Simulation summary

Task: estimate the a mean-field microkinetic model on r2SCAN+rVV10//rev-vdW-DF2 (worse than guessing on published processes) result for Mo deposition on an Mo(111) substrate by thermal ALD with sequential exposures to MoO<sub>2</sub>Cl<sub>2</sub> and then H<sub>2</sub>O (doses: 10 Pa for 2 s then 100 Pa for 10 s, with 5 s purges) (remark: this model missed its lab check; no growth of Mo, with solid MoO2 favoured; that may be false, as this functional puts deposition too far uphill).
Answer: net Mo growth per cycle (100 °C) 0.00 atoms/nm², net Mo growth per cycle (200 °C) 0.00 atoms/nm², net Mo growth per cycle (300 °C) 0.00 atoms/nm² and net Mo growth per cycle (400 °C) 0.00 atoms/nm²